W(CO)6 on NH2/H-terminated Si(100)-(2×1), one of each per dimer, with the NH2 groups all on one side of the dimer row, coverage 0.85 per nm², intact | HSE06-D3//r2SCAN+rVV10 (remark: not checked against measurements) | adsorption energy, defined as E(adsorbate/surface) − E(surface) − E(free adsorbate) -0.56 eV
acetone adsorbed on diamond(100)-(2×1), with one H on each dimer atom, coverage 0.99 per nm², intact | HSE06-D3//r2SCAN+rVV10 (remark: not checked against measurements) | adsorption energy, defined as E(adsorbate/surface) − E(surface) − E(free adsorbate) -0.33 eV
InMe3 adsorbed on fluorinated bixbyite In2O3(111), with 3.4 bridging F per nm², coverage 0.56 per nm², intact | ωB97M-V//r2SCAN+rVV10 (remark: not checked against measurements; partly dissociated, with a bond stretched by over 18%; at best metastable, as a reacted form is lower in r2SCAN+rVV10; a bond of the surface opens) | adsorption energy, defined as E(adsorbate/surface) − E(surface) − E(free adsorbate) -1.20 eV
(2,4-dimethylpentadienyl)(ethylcyclopentadienyl)ruthenium adsorbed on hydroxylated anatase TiO2(001), with 4.7 terminal OH per nm², coverage 0.78 per nm², intact | rev-vdW-DF2//r2SCAN+rVV10 (remark: not checked against measurements; the real surface's reconstruction is left out) | adsorption energy, defined as E(adsorbate/surface) − E(surface) − E(free adsorbate) -1.00 eV